Relaxed structures from a DFT study of CoCp2 adsorbed on bare α-quartz SiO2(0001), closed by siloxane bridges

They can include metastable forms and reference structures, such as a clean host or a free molecule. Learned potentials proposed many of the starting structures, and made any amorphous part.

A slab (C10CoH24O77Si35, net moment 1 μB), relaxed in r2SCAN+rVV10 with the first 56 atoms held:
147
Lattice="12.8783 0 0 -6.4392 11.153 0 0 0 29" pbc="T T F"
O 4.898 0.035 5
H 0.004 0.703 5.009
O 0.299 1.628 5
H 8.283 2.296 5.009
O 8.578 3.221 5
H 3.683 3.89 5.009
O 3.978 4.815 5
H -0.916 5.483 5.009
O -0.621 6.408 5
H 7.363 7.076 5.009
O 7.658 8.001 5
H 2.764 8.669 5.009
O 3.058 9.595 5
H -1.836 10.263 5.009
H 6.634 0.006 5.192
H 2.035 1.599 5.192
H 10.314 3.192 5.192
H 5.714 4.786 5.192
H 1.115 6.379 5.192
H -3.485 7.972 5.192
H 4.794 9.565 5.192
O 7.541 0.274 5.441
O 2.942 1.867 5.441
O -1.658 3.46 5.441
O 6.621 5.053 5.441
O 2.022 6.647 5.441
O -2.578 8.24 5.441
O 5.701 9.833 5.441
Si 4.106 0.968 6.098
Si -0.493 2.562 6.098
Si 7.786 4.155 6.098
Si 3.187 5.748 6.098
Si -1.413 7.341 6.098
Si 6.866 8.935 6.098
Si 2.267 10.528 6.098
O 9.677 0.513 6.697
O 5.077 2.107 6.697
O 0.478 3.7 6.697
O 8.757 5.293 6.697
O 4.157 6.887 6.697
O -0.442 8.48 6.697
O -5.042 10.073 6.697
O -0.869 1.538 7.291
O 7.41 3.131 7.291
O 2.81 4.724 7.291
O -1.789 6.317 7.291
O 6.49 7.911 7.291
O 1.891 9.504 7.291
O -2.709 11.097 7.291
Si 10.744 0.739 7.89
Si 6.144 2.333 7.89
Si 1.545 3.926 7.89
Si -3.054 5.519 7.89
Si 5.224 7.113 7.89
Si 0.625 8.706 7.89
Si -3.974 10.299 7.89
O 6.544 0.882 8.46
O 1.951 2.473 8.451
O 10.218 4.064 8.454
O 5.625 5.662 8.458
O 1.023 7.254 8.46
O -3.573 8.847 8.457
O 4.7 10.437 8.454
O 10.158 1.573 9.136
O 5.553 3.169 9.133
O 0.957 4.76 9.136
O -3.642 6.354 9.135
O 4.628 7.946 9.132
O 0.036 9.542 9.134
O -4.563 11.134 9.134
Si 1.866 1.483 9.713
Si 10.14 3.075 9.719
Si 5.542 4.668 9.719
Si 0.942 6.26 9.721
Si -3.655 7.854 9.719
Si 4.616 9.446 9.715
Si 0.022 11.041 9.721
O 7.703 0.243 10.694
O 0.551 1.593 10.656
O 3.108 1.837 10.686
O 8.828 3.174 10.671
O -1.496 3.444 10.685
O 4.229 4.774 10.669
O 6.785 5.022 10.69
O -0.369 6.363 10.672
O 2.186 6.617 10.691
O 7.909 7.958 10.666
O -2.413 8.209 10.691
O 3.306 9.553 10.669
O 5.862 9.801 10.682
O -1.291 11.145 10.671
Si 7.83 0.319 12.309
Si 0.506 1.432 12.28
Si 3.23 1.914 12.301
Si 8.786 3.025 12.297
Si -1.37 3.508 12.301
Si 4.187 4.622 12.294
Si 6.912 5.097 12.306
Si -0.413 6.211 12.298
Si 2.311 6.693 12.306
Si 7.867 7.805 12.292
Si -2.289 8.284 12.308
Si 3.266 9.401 12.294
Si 5.992 9.877 12.296
Si -1.334 10.992 12.296
O 8.862 1.474 12.714
O 4.26 3.07 12.71
O -0.334 4.658 12.712
O 7.943 6.254 12.708
O 3.343 7.85 12.71
O -1.259 9.442 12.712
O -5.85 11.032 12.687
O -0.847 2.081 12.829
O 6.515 8.459 12.846
O 3.757 0.498 12.855
O 6.375 0.598 12.938
O 1.773 2.192 12.927
O 7.438 3.68 12.855
O 10.056 3.785 12.934
O 2.841 5.277 12.857
O 5.458 5.378 12.936
O -1.761 6.867 12.856
O 0.858 6.971 12.938
O -3.744 8.568 12.931
O 1.922 10.056 12.859
O 4.54 10.16 12.932
H -4.206 10.79 14.804
H 11.211 0.922 15.025
H 0.398 2.655 15.191
H 6.602 9.153 15.354
C -4.549 10.497 15.782
C 11.674 1.29 15.928
C -0.133 2.198 16.011
C 7.236 9.653 16.071
Co 0.401 0.36 16.908
C -4.057 10.982 17.033
H 3.192 0.533 17.158
C 11.319 0.904 17.27
C 0.199 2.346 17.401
H 10.535 0.208 17.532
C 7.117 9.535 17.504
H 1 2.958 17.79
H 6.373 8.951 18.024
C -4.754 10.318 18.095
C -0.745 1.619 18.178
H -4.593 10.468 19.151
H -0.759 1.539 19.253

A slab (C10CoH24O77Si35, net moment 1 μB), relaxed in r2SCAN+rVV10 with the first 56 atoms held:
147
Lattice="12.8783 0 0 -6.4392 11.153 0 0 0 29" pbc="T T F"
O 4.898 0.035 5
H 0.004 0.703 5.009
O 0.299 1.628 5
H 8.283 2.296 5.009
O 8.578 3.221 5
H 3.683 3.89 5.009
O 3.978 4.815 5
H -0.916 5.483 5.009
O -0.621 6.408 5
H 7.363 7.076 5.009
O 7.658 8.001 5
H 2.764 8.669 5.009
O 3.058 9.595 5
H -1.836 10.263 5.009
H 6.634 0.006 5.192
H 2.035 1.599 5.192
H 10.314 3.192 5.192
H 5.714 4.786 5.192
H 1.115 6.379 5.192
H -3.485 7.972 5.192
H 4.794 9.565 5.192
O 7.541 0.274 5.441
O 2.942 1.867 5.441
O -1.658 3.46 5.441
O 6.621 5.053 5.441
O 2.022 6.647 5.441
O -2.578 8.24 5.441
O 5.701 9.833 5.441
Si 4.106 0.968 6.098
Si -0.493 2.562 6.098
Si 7.786 4.155 6.098
Si 3.187 5.748 6.098
Si -1.413 7.341 6.098
Si 6.866 8.935 6.098
Si 2.267 10.528 6.098
O 9.677 0.513 6.697
O 5.077 2.107 6.697
O 0.478 3.7 6.697
O 8.757 5.293 6.697
O 4.157 6.887 6.697
O -0.442 8.48 6.697
O -5.042 10.073 6.697
O -0.869 1.538 7.291
O 7.41 3.131 7.291
O 2.81 4.724 7.291
O -1.789 6.317 7.291
O 6.49 7.911 7.291
O 1.891 9.504 7.291
O -2.709 11.097 7.291
Si 10.744 0.739 7.89
Si 6.144 2.333 7.89
Si 1.545 3.926 7.89
Si -3.054 5.519 7.89
Si 5.224 7.113 7.89
Si 0.625 8.706 7.89
Si -3.974 10.299 7.89
O 1.942 2.47 8.45
O 6.544 0.881 8.46
O 10.223 4.067 8.458
O 5.628 5.66 8.45
O 1.022 7.253 8.457
O -3.571 8.848 8.458
O 4.702 10.439 8.458
O 10.157 1.575 9.135
O 5.552 3.168 9.133
O 0.96 4.76 9.137
O -3.643 6.355 9.134
O 4.635 7.946 9.136
O 0.036 9.541 9.135
O -4.573 11.13 9.13
Si 1.856 1.478 9.71
Si 10.142 3.075 9.721
Si 5.542 4.67 9.713
Si 0.942 6.262 9.72
Si -3.656 7.855 9.719
Si 4.622 9.447 9.72
Si 0.023 11.041 9.721
O 7.704 0.243 10.693
O 0.543 1.586 10.657
O 3.107 1.826 10.672
O 8.829 3.178 10.67
O -1.495 3.436 10.692
O 4.224 4.784 10.655
O 6.785 5.022 10.684
O -0.369 6.363 10.672
O 2.184 6.626 10.69
O 7.91 7.962 10.668
O -2.413 8.209 10.691
O 3.31 9.55 10.671
O 5.865 9.804 10.69
O -1.289 11.145 10.672
Si 7.831 0.319 12.308
Si 0.504 1.436 12.283
Si 3.234 1.914 12.285
Si 8.784 3.027 12.295
Si -1.37 3.506 12.309
Si 4.184 4.624 12.279
Si 6.91 5.099 12.3
Si -0.413 6.212 12.297
Si 2.31 6.696 12.305
Si 7.866 7.807 12.293
Si -2.288 8.285 12.306
Si 3.269 9.401 12.297
Si 5.994 9.881 12.305
Si -1.334 10.994 12.297
O 8.861 1.477 12.712
O 4.269 3.07 12.679
O -0.336 4.661 12.715
O 7.942 6.255 12.704
O 3.343 7.849 12.715
O -1.26 9.444 12.713
O -5.851 11.039 12.703
O -0.842 2.087 12.85
O 7.433 3.681 12.85
O 2.838 5.275 12.848
O 3.758 0.502 12.854
O 6.376 0.599 12.939
O 1.778 2.204 12.904
O 10.053 3.787 12.936
O 5.453 5.384 12.919
O -1.759 6.869 12.857
O 0.858 6.97 12.94
O 6.52 8.464 12.855
O -3.743 8.565 12.935
O 1.921 10.056 12.858
O 4.54 10.16 12.935
H 1.646 3.941 14.876
H 5.589 3.121 14.96
H 2.482 1.427 15.379
H 4.702 5.634 15.403
C 1.774 3.487 15.846
C 5.412 3.586 15.918
C 2.219 2.179 16.108
C 4.937 4.891 16.15
Co 3.566 3.539 16.962
C 1.605 4.143 17.113
C 5.52 2.942 17.193
H 1.297 5.169 17.249
H 5.826 1.918 17.352
C 2.296 2.014 17.537
C 4.815 5.076 17.576
H 2.617 1.117 18.045
H 4.471 5.977 18.061
C 1.838 3.2 18.154
C 5.24 3.895 18.218
H 1.788 3.394 19.213
H 5.246 3.709 19.281
